Computed values

Calculations on the (11-20) surface of delafossite AgAlO2 (R-3m) (4.3 Å film) with DFT-LDA yield a conduction band minimum below the vacuum level of 4.1 eV.

Calculations on a HgP4(0 1 0) slab (#14) (10.4 Å film) with r²SCAN yield an E_vac − E_VBM of 5.1 eV.

Calculations on the (010) surface of PdNiGe2 (P21/m) (5.3 Å film) with PET-OMat-S (machine-learned potential) yield a surface energy of 1.1 J m⁻².

With PBE0, we obtain for the (001) surface of rock-salt ScN (Fm-3m) (6.8 Å film) a calculated electronic band gap of 1.9 eV. In the lab, bulk ScN (Fm-3m) shows a band gap of 0.9 eV.

Calculations on an ordered Ta0.5Nb0.5C(11-20) slab (#187) (7.4 Å film) with r²SCAN yield an electron work function of 4.1 eV.

With GGA-PBE, we obtain for the H_{i}^{0} defect in HfSnS4 (#74) (24-atom cell, from the pure elements) an E_f of 0.0 eV.

With GGA-PBE, we obtain for the (0 0 1) surface of Si (silicon) (13.6 Å film, hydrogen-capped) (remark: doubtful: it includes the strain energy of another functional's geometry) a surface energy referenced to the bulk and molecular H2 of 0.457 J m⁻².

With MACE-MPA-0+D3(BJ) (machine-learned potential), we obtain for ZrSn3O8 (#121) (remark: doubtful: the cell and its end members may not have kept one structure) a mixing enthalpy with respect to P42/nmc ZrO2 and P42/nmc SnO2 of 8.325 meV/atom.

Calculations on the (0 1 0) surface of TiSi (titanium monosilicide) (#65) (4.1 Å film) with GGA-PBEsol yield an electronic density of states near the Fermi level (within about 0.2 eV) of 0.548 states/eV per atom.

Calculations on a (11-20) slab of AlN (aluminum nitride) (about 8 Å thick, with Ga for the outermost Al) with vdW-DF-cx yield an E_vac − E_VBM of 5.9 eV.

Calculations on the Va_{B}^{0} defect in a sheet of BN (boron nitride) (under +1.6% of biaxial strain in its plane, 32-atom cell) with GGA-PBE yield a conduction band minimum below the vacuum level of 5.8 eV.

Calculations on a (100) film of HfO2 (about 8 Å thick) with GGA-PBEsol yield a unit-cell edge length a of 5.025 Å, a b-axis length of 5.046 Å, an average nearest-neighbor distance ⟨d_NN⟩ of 1.990 Å and an out-of-plane distance between the outermost atoms of 7.238 Å.